HSE06 ΔSCF on r2SCAN+rVV10 geometries predicts that a surface Hf atom (bonded to 3 O and 4 F, and to S of the adsorbate; 2.1 Å below the adsorbate-free surface's top heavy atom) beside intact adsorbed EtSH on HfO2(-111) (monoclinic, fluorinated, F coverage 18.3 nm⁻²) (θ = 0.76 nm⁻²) (remark: its lab check passed, but had no case like this; the surface is metastable, as it has a lower form; its calibration, in a metal, may not carry over; a bond of the surface opens; less sure for a transition metal in a compound) has a core-level Hf 4f7/2 binding energy (from the vacuum level of the adsorbate-free surface, calibrated to one measured line) of 24.78 eV.